{"compound": "ordered Sc₀.₅Ga₀.₅N", "space_group": "R-3m, no. 166", "method": "r2SCAN", "density ρ [g/cm3]": 5.669, "average nearest-neighbour interatomic distance [Å]": 2.174, "cell parameter a [Å]": 3.105, "lattice parameter c [Å]": 30.03, "average of the 6 shortest interatomic distances from the Ga site [Å]": 2.155}
{"compound": "TiCoAg₂Al₂", "space_group": "Amm2, no. 38", "method": "PBE", "density ρ [g/cm3]": 6.823, "average nearest-neighbour interatomic distance [Å]": 2.601, "cell parameter a [Å]": 4.303, "b [Å]": 4.195, "lattice parameter c [Å]": 10.15, "average of the 12 shortest interatomic distances from the Ag site [Å]": 2.827}
{"compound": "zinc-blende ZnS", "system": "(001) plane strained biaxially by -1.2%", "experimental value": "unstrained ZnS (sphalerite, F-43m): density = 4.09 g/cm³", "method": "PBEsol", "density ρ [g/cm3]": 4.247, "average nearest-neighbour interatomic distance [Å]": 2.313, "minimum first-shell coordination distance d_min of Zn [Å]": 2.313, "longest Zn bond length in the first coordination shell [Å]": 2.313, "strain perpendicular to the (001) plane [%]": 1.447}
{"compound": "ordered Cd₀.₅Zn₀.₅O", "space_group": "R3m, no. 160", "method": "PBEsol", "density ρ [g/cm3]": 6.257, "average nearest-neighbour interatomic distance [Å]": 2.040, "cell parameter a [Å]": 3.365, "lattice parameter c [Å]": 34.06, "average of the 4 shortest interatomic distances from the Cd site [Å]": 2.169}